Compound; Symmetry; Case; Functional; Remark; Result
B-Nb2O5; C2/c, monoclinic; interstitial Ti (Ti_i); DD-RSH-CAM; "a lower state may be missing; less sure for a partly filled d or f shell; this method missed its lab check"; (2+/3+) CTL below the CBM 0.56 eV
a-Ga-Zn-O (cation ratio Ga:Zn = 5:1); -; Ga atom (bonded to 5 O at 1.85 to 2.05 Å), defect-free, melt-quenched sample 5; HSE06 on r2SCAN geometries; "such values missed their lab check; a learned potential made the glass"; C_Q (e²qQ/h) of ⁷¹Ga -18.4 MHz
α-In2Se3-type Ga2SSe2 monolayer ordered Se-Ga-S-Ga-Se upward; -; homogeneous switching at fixed cell, TS geometry; r2SCAN+rVV10; not checked against measurements; largest Ga–Se interatomic distance for Ga with 6 neighbours 2.48 Å
zinc-blende BP; F-43m; interstitial Cl, charge +1, no free-carrier scattering, 1e20 defects/cm³; PBEsol (partly with r2SCAN force constants) + T-matrix and Boltzmann transport; "the same calculation in r2SCAN missed its lab check on dopants that give free carriers; from a small supercell, whose images affect the defect strongly"; "lattice thermal conductivity suppression (1 − κL/κL,0) at room temperature 61 %; defect contribution to the thermal resistivity at room temperature 3.2 m K/kW"
amorphous 3:2:1 indium-gallium-zinc oxide; -; "Zn atom (bonded to 5 O; 2.90 Å from the defect) at an O vacancy holding one H (charge -1; as H on metal; the missing O was bonded to 2 In, 1 Ga and 1 Zn; nearest metals Ga at 1.6 Å, In at 2.1 Å, In at 2.2 Å, Zn at 2.9 Å and Zn at 3.0 Å)"; LAK on r2SCAN geometries; "such values missed their lab check; a learned potential made the glass; it may ionize in a larger cell; metals trap two of the electrons, and in HSE06 such forms are almost never as stable as charge +1"; ⁶⁷Zn quadrupole coupling constant (C_Q) 31.0 MHz
an O vacancy near the interface of Al2SiO5 on GaN(0001); -; 5.0 Å into the amorphous Al2SiO5 from interface 1, the Ga face, (0001), of GaN against Al2SiO5, total charge 0, reaction: the O vacancy + H2 → 2 H on its cations; RPBE; "one path at one site in one model; may include a change elsewhere in the stack; not checked against measurements"; "Ea (forward) 1.70 eV; reverse reaction barrier 2.19 eV; energy of the final state relative to the initial state -0.49 eV"
wurtzite GaN; -; F substitutional on N neighboring a Cd substitutional on Ga (FN–CdGa), charge +1, atom: Cd with 3 N at 2.13 to 2.14 Å and 1 F at 2.39 Å, part of the defect; PBEsol ΔSCF on r2SCAN geometries; such values missed their lab check, which had only other elements; Cd 3d core-level binding energy shift relative to substitutional Cd on the Ga site in charge state -1 1.40 eV
gaseous MoO(CH3N(CH3)NH)Cl2; -; -; ωB97X-D3(BJ); -; μ_tot 7.24 D